According to WC, an orthorhombic BiF<sub>3</sub>(001) slab (7.6 Å thick layer) has a calculated band gap of 4.26 eV.
Experiment gives bulk MgO (magnesia, Fm-3m) a band gap of 7.8 eV. According to HSE06@PBE, a zinc-blende MgO(110) slab (8.2 Å thick layer) has a calculated band gap of 4.33 eV.
When bulk Ta2O5 (phase not stated) is measured, the band gap is 3.85 eV (crystalline). At the HSE06@PBE level, the (001) surface plane of tantalum oxide Ta<sub>2</sub>O<sub>5</sub> in C2/m, #12 (3.4 Å thick layer) shows a calculated band gap of 2.82 eV.
At the PBEsol level, a CaHF(110) slab in F-43m, #216 (11.5 Å thick layer) shows a calculated band gap of 3.95 eV.
At the r2SCAN level, an ordered AlP<sub>0.75</sub>As<sub>0.25</sub>(11-20) slab in R3m, #160 (9.8 Å thick layer) shows a calculated band gap of 1.24 eV.
According to HSE06@PBE, BeBrCl in Ima2, #46 has a calculated band gap of 7.01 eV.
According to PBE, a PtPdGeSi(010) slab in P2<sub>1</sub>/m, #11 (7.2 Å thick layer) has a calculated band gap of 0.00 eV.
In the lab, bulk BiTeI (P3m1) shows an optical gap of 0.39 eV (295 K, absorption). According to LDA, a two-dimensional crystal of BiTeI in P3m1, #156 (number of layers: 3) has a calculated band gap of 0.82 eV.
According to PBEsol, the (100) surface of Hg5Se4Te in I-4m2 (4.4 Å film) has a calculated band gap of 0.98 eV.
As measured, bulk GaN (2H, P63mc) has a band gap of 3.39 eV (direct). At the HSE06@PBE level, a wurtzite GaN(10-10) slab in P6<sub>3</sub>mc, #186 (11.0 Å thick layer) shows a calculated band gap of 2.86 eV.
According to r2SCAN, a (110)-oriented film of ordered PtCd<sub>0.5</sub>Zn<sub>0.5</sub> (thickness ≈ 8 Å, In substituted for the outermost Cd) has a calculated band gap of 0.00 eV.
Experimentally, bulk TaB2 (P6/mmm) has a band gap of 0 eV (metallic, no gap). According to rSCAN, an AlB2-type TaB<sub>2</sub>(11-20) slab (6.2 Å thick layer) has a calculated band gap of 0.00 eV.
According to LDA, the (110) surface of CoAgCu in I4mm (5.5 Å film) has a calculated band gap of 0.00 eV.
Measurements on Pb0.5Sr0.5TiO3 (alloy) find an optical gap of 3.55 eV (film). According to r2SCAN, the strontium lead titanium oxide SrPbTi<sub>2</sub>O<sub>6</sub> in I-42m, #121 has a calculated band gap of 2.22 eV.
At the LDA level, the (11-20) surface plane of zinc aluminum carbide ZnAl<sub>3</sub>C<sub>3</sub> in R3m, #160 (8.4 Å thick layer) shows a calculated band gap of 0.00 eV.
Experimentally, GaTe (C2/m) has a band gap of 1.7 eV (monoclinic). At the HSE06@PBE level, monoclinic GaTe in C2/m, #12 shows a calculated band gap of 1.32 eV.
According to LDA, a Si<sub>2</sub>CN<sub>4</sub>(100) slab in Aea2, #41 (13.8 Å thick layer) has a calculated band gap of 3.58 eV.
At the PBE+D4 level, NaCl-type BaTe shows a calculated band gap of 1.57 eV.
According to LDA, CoNiCu2Al6 in P3m1 has a calculated band gap of 0.00 eV.
According to r2SCAN, the (111) surface plane of iridium silicide IrSi<sub>2</sub> in Fm-3m, #225 (16.4 Å thick layer) has a calculated band gap of 0.00 eV.
According to PW91, the (010) surface of Nb3TiO8 in Cmmm (6.9 Å film) has a calculated band gap of 0.00 eV.
According to PBEsol, the (0001) surface plane of tantalum silicide TaSi in P6<sub>3</sub>/mmc, #194 (4.9 Å thick layer) has a calculated band gap of 0.00 eV.
At the LAK level, a two-dimensional crystal of HfSnS<sub>2</sub>Se<sub>2</sub> in Pm, #6 (thickness 1 layer) shows a calculated band gap of 0.00 eV.
At the HSE06@PBE level, ordered Si<sub>0.375</sub>Ge<sub>0.625</sub> in P-43m, #215 shows a calculated band gap of 0.93 eV.
Measurements on Na3Sb (α, P63/mmc) find a band gap of 1.1 eV. At the PBE0@PBE level, the sodium antimonide Na<sub>3</sub>Sb in Immm, #71 shows a calculated band gap of 1.63 eV.
According to PBE, the AuCuCd2Pb2 (110) surface in F222, No. 22 (thickness t = 7.1 Å) has a calculated band gap of 0.00 eV.
At the GLLB-SC level, ordered Mg<sub>0.5</sub>Zn<sub>0.5</sub>Se in Cm, #8 shows a calculated band gap of 2.88 eV.
At the HSE06 level, ordered Sn<sub>0.5</sub>Ge<sub>0.5</sub>Se<sub>0.5</sub>Te<sub>0.5</sub> in R3m, #160 shows a calculated band gap of 0.70 eV.
When bulk ZnO (zinc blende, F-43m) is measured, the band gap is 3.27 eV. According to PBE0@PBE, a B3 ZnO(110) slab (8.2 Å thick layer) has a calculated band gap of 3.55 eV.
According to HSE06, the barium strontium titanium oxide Ba<sub>2</sub>SrTi<sub>3</sub>O<sub>9</sub> in Cmmm, #65 has a calculated band gap of 3.21 eV.
According to PBE+D3(BJ), an ordered Mg<sub>0.5</sub>Cd<sub>0.5</sub>Se(11-20) slab in R3m, #160 (10.8 Å thick layer) has a calculated band gap of 1.87 eV.
According to PBEsol, the (001) surface of AgPdMn2As2 in P-4m2 (13.0 Å film) (remark: not the ground state) has a calculated band gap of 0.00 eV.